Simulation summary

Calculations on a (111) superlattice of perovskite SrTiO3 and CaHfO3 (2 and 2 cation planes in turn, stress-free, space group R3, pseudocubic axes a ≤ b ≤ c) with r2SCAN+rVV10 (remark: this method missed its lab check; the cell is polar, so this may be a frozen ferroelectric's response; omits the quantum motion that keeps real SrTiO3 non-polar) yield a ratio of the soft-mode dielectric strength to the ionic permittivity along c of 0.14.